transition-state theory on HSE06-D3(BJ)//r2SCAN+rVV10 gives the reaction Hf-O-H* + InMe3 → Hf-O-InMe2* + CH4 (next cycle's ligand exchange; following O-H* + HfCl4 → O-HfCl3* + HCl and then O-HfCl3* + H2O → O-HfCl2(OH)* + HCl and then O-HfCl2(OH)* + H2O → O-HfCl(OH)2* + HCl and then O-HfCl(OH)2* + H2O → O-Hf(OH)3* + HCl; the grafted Hf is bonded to one O and one OH of the surface) on α-cristobalite SiO2(101) with 4.9 Q3 silanols (single Si-OH) per nm² (surface supercell of 1.63 nm²) (remark: r2SCAN+rVV10 missed its lab check on barriers) a log10(rate/s⁻¹) per free site from the gas at 1 Torr, 100 °C of 2.4, a log10(rate/s⁻¹) per free site from the gas at 1 Torr, 200 °C of 1.7, a log10(rate/s⁻¹) per free site from the gas at 1 Torr, 300 °C of 1.3, a log10(rate/s⁻¹) per free site from the gas at 1 Torr, 400 °C of 1.0, a log k (base 10, s⁻¹) referenced to the adsorbed state, T = 100 °C of 4.2 and a log k (base 10, s⁻¹) referenced to the adsorbed state, T = 200 °C of 5.9.